[LDA] LaIrIn3 in I4mm: ΔE_f = -0.42 eV/atom
[HSE06] SrZn2Ga in R-3m: softest optical mode frequency at q = 0 (negative if unstable) = 16.67 cm⁻¹
[HSEsol] Hf3Ir6Zn2Ga in Immm: calculated bandgap = 0.00 eV
[PBEsol] YSc2AlN4 in R3m: Hill shear modulus = 133.6 GPa, VRH Young's modulus = 329.5 GPa, elastic modulus C11 = 387.0 GPa, elastic modulus C12 = 125.4 GPa, elastic modulus C13 = 97.78 GPa, elastic modulus C33 = 432.8 GPa
[rev-vdW-DF2] Mg3Hf3NiPd5 in Cmm2: density of electronic states g(E) within roughly 0.4 eV on either side of the Fermi level = 0.580 states/eV per atom
[HSE06] Mg2Rh in P-3m1: calculated bandgap = 0.00 eV
[HSE06] MgGeZn2S4 in Pmm2: mean atomic volume = 25.1 Å^3/atom
[r²SCANh] FrNa2AsS4 in I-42m, (100) biaxial strain, ε_∥ = +2.25%, ε_⊥ = 0: calculated bandgap = 3.20 eV
[rVV10] CaO4Br2 in Ccce: mean atomic volume = 16.0 Å^3/atom
[LDA] TeSe2 in C2/m, +2% uniaxial strain along [001], other dimensions held: calculated bandgap = 0.16 eV
[PBEsol] RbCaSbI6 in P312: calculated bandgap = 2.55 eV
[r2SCAN] monoclinic wolframite ScNbO4: mean atomic volume = 11.7 Å^3/atom
[WC] Cd4MgS5 in R3m (remark: doubtful: it includes the strain energy of another functional's geometry): ΔE_f = -0.80 eV/atom
[r2SCAN] KLi5H4At2 in C222: mean atomic volume = 17.6 Å^3/atom
[r²SCANh] Hf2SnSSe5 in Cm: calculated bandgap = 0.81 eV
[HISS] TaRh2Al in P4/mmm: softest optical mode frequency at q = 0 (negative if unstable) = 132.6 cm⁻¹